Simulation summary

monoclinic Mg₂SnS₃O (space group Cm), shear strain of +3.6% between the [001] and [010] directions / r²SCAN+D3(BJ) / energy relative to the unstrained cell: 1.643 meV/atom / shear stress: 0.697 GPa
orthorhombic ordered Ag₂ZnIn₀.₅Ga₀.₅ (space group Cmmm) / r2SCAN (remark: without LO-TO splitting) / highest zone-center phonon frequency: 171 cm⁻¹
hexagonal FrYS₂ (space group P6₃/mmc) / PET-MAD-S 1.6+D3(BJ) (machine-learned potential) (remark: without LO-TO splitting) / highest zone-center phonon frequency: 279 cm⁻¹
In3GaAs3Sb (space group Pm), +1.5% uniaxial strain along [001] / PET-OMat-S (machine-learned potential) (remark: without LO-TO splitting) / highest zone-center phonon frequency: 209 cm⁻¹